DFT results

Calculations on BaCdSn2Te4 (space group P2/m) with WC (remark: doubtful: it includes the strain energy of another functional's geometry) yield a formation energy of -0.6 eV per atom.